First-principles data

Calculations on Li2Cu3O4 (lithium copper oxide) (C2/m, #12) with r²SCAN+U yield a net magnetization of 0.00 μB/atom. Calculations on CoSi2Bi (P-3m1) with r²SCAN+rVV10 yield a net magnetization of 0.00 μB/atom. With DFT (r2SCAN), we obtain for VRhGa2 (P4/nmm) a net magnetization of 0.00 μB/atom. With DFT (r2SCAN), we obtain for PrScSiO5 (C2/c, #15) (remark: 4f moments left out) a net magnetization of 0.00 μB/atom. Calculations on CuNiO2 (copper nickel oxide) (C2/m, #12) with r²SCAN+U yield a net magnetization of 0.00 μB/atom. Calculations on CaMo4Au2 intermetallic (Pmma, #51) with DFT (r2SCAN) yield a net magnetization of 0.00 μB/atom. Calculations on ScGeBO5 (P-1) with DFT (r2SCAN) yield a net magnetization of 0.00 μB/atom. With DFT (r2SCAN), we obtain for Nb3V2Te4 (C2/m) a net magnetization of 0.00 μB/atom. Calculations on HgGeMoBr6 (C2/m, #12) with r²SCAN+rVV10 yield a net magnetization of 0.00 μB/atom. Calculations on Ba2CuZrN3 (Pnma) with DFT (r2SCAN) yield a net magnetization of 0.00 μB/atom. With r²SCAN+rVV10, we obtain for HgBH3Te (P3_1, #144) a net magnetization of 0.00 μB/atom. With DFT (r2SCAN), we obtain for TiAg4 (I4/m) a net magnetization of 0.00 μB/atom. With DFT (r2SCAN), we obtain for ZrNbSi2 (zirconium niobium silicide) (Pmn2_1, #31) a net magnetization of 0.00 μB/atom. Calculations on TcCCl7 (P-1, #2) with r²SCAN+rVV10 yield a net magnetization of 0.00 μB/atom. With r²SCAN+U, we obtain for BaNi2Cl6 (P21/m) a net magnetization of 0.00 μB/atom. Calculations on La3Rh2Pt intermetallic (R-3, #148) with DFT (r2SCAN) yield a net magnetization of 0.00 μB/atom.